Compound	Symmetry	Functional	net magnetization [μB/atom]
CaZn2P2	#164	HSEsol	0.00
KPF6	#36	r²SCAN	0.00
Sc3SnO	#221	PBE	0.00
RbRuOF4	#123	r²SCAN	0.00